Compound, Symmetry, Case, Method, Remark, Result
GdAl2Si2, No. 164, "Y(Gd), substitution level 1/6", HSE, -, density of states N(E) averaged over approximately EF ± 0.4 eV 0.269 states/eV per atom; degree of spin polarisation around EF 7.49 %; total spin magnetic moment of the cell 36.01 μB; max. atomic spin moment ms 7.141 μB
Au5Cu4Al, P4/mmm, "Hg substituting for Au (next to 2 Au and 8 Cu), 1 in 20", r²SCAN, -, density of states N(E) averaged over approximately EF ± 0.4 eV 0.275 states/eV per atom
Ag4Au4Al, Cm, -, SG4, -, density of states N(E) averaged over approximately EF ± 0.4 eV 0.298 states/eV per atom
CaLaSe2, No. 123, "neutral V(La), 32 atoms per supercell", r2SCAN+SOC, -, density of states N(E) averaged over approximately EF ± 0.4 eV 0.290 states/eV per atom
YRu2GeP, No. 107, "neutral V(Ge), 25 atoms per supercell", MGGAC, -, density of states N(E) averaged over approximately EF ± 0.4 eV 0.539 states/eV per atom
Ba3MnN3, No. 176, -, HSE, "doubtful: the cells may be in different spin or electronic states, so their differences needn't come from the stated change", density of states N(E) averaged over approximately EF ± 0.4 eV 0.237 states/eV per atom; degree of spin polarisation around EF 62.36 %; max. atomic spin moment ms 1.481 μB
Ba4RhO, No. 10, "neutral V(Rh), 24 atoms per supercell", GGA-PBEsol, -, density of states N(E) averaged over approximately EF ± 0.4 eV 0.819 states/eV per atom
B2 PdAl, No. 221, "Mo(Pd), substitution level 1/16", HSE, -, density of states N(E) averaged over approximately EF ± 0.4 eV 0.289 states/eV per atom
TaRh4Al5, No. 123, "Co(Al) (site 1 of 3), substitution level 1/20", GGA-PBEsol, -, density of states N(E) averaged over approximately EF ± 0.4 eV 0.394 states/eV per atom; degree of spin polarisation around EF -22.77 %; total spin magnetic moment of the cell 2.228 μB; max. atomic spin moment ms 1.758 μB
BaSrZn2, R3m, "neutral Zn vacancy (site 1 of 2), 28-atom cell", HSE12s, -, density of states N(E) averaged over approximately EF ± 0.4 eV 0.885 states/eV per atom
Sc6P2As3Sb, No. 12, -, WC, -, density of states N(E) averaged over approximately EF ± 0.4 eV 0.163 states/eV per atom
Ag4AuSnSb2, No. 115, -, r²SCAN, -, density of states N(E) averaged over approximately EF ± 0.4 eV 0.332 states/eV per atom
Li2IrBr2Cl4, No. 2, -, optPBE-vdW, -, density of states N(E) averaged over approximately EF ± 0.4 eV 0.691 states/eV per atom; ΔE_mix vs. R-3 Li2IrCl6 and R-3 Li2IrBr6 -0.101 meV atom⁻¹
ε-FeSi-type nickel monosilicide, -, "Hf(Ni), substitution level 1/16", HSE, -, density of states N(E) averaged over approximately EF ± 0.4 eV 0.221 states/eV per atom
PdAu3Al, No. 12, "neutral Pd(Au) (next to 1 Al, 7 Au and 4 Pd), 30 atoms per supercell", HSE, -, density of states N(E) averaged over approximately EF ± 0.4 eV 0.260 states/eV per atom
Zr7In, No. 225, "neutral H(i), 32 atoms per supercell", SOGGA11, -, density of states N(E) averaged over approximately EF ± 0.4 eV 1.380 states/eV per atom